Simulation summary

substitutional Ag on the Ni site in amorphous Ni$_{50}$Zr$_{50}$, mean over sites
functional: RPBE on r2SCAN geometries
remark: not checked against measurements; a learned potential made the glass; only 1 site gave a value; sites were chosen for an easy hop of the host's atom
binding energy to a neighboring Ni vacancy (positive = attractive): -0.16 eV
E$_m$ into a neighbouring V_Ni: 0.22 eV